Simulation summary

a-InGaZnO4 (cooling rate 270 K/ps), O atom (bonded to 2 Ga and 1 Zn; 3.60 Å from the defect) at interstitial H (charge +1; as a hydroxyl; nearest metals In at 2.5 Å, Zn at 2.5 Å, Zn at 2.7 Å, Zn at 2.7 Å and In at 2.7 Å) by HSE06 on r2SCAN geometries (remark: such values missed their lab check; a learned potential made the glass; the sign means little, as η is near 1) -> quadrupole coupling C_Q of ¹⁷O 4.30 MHz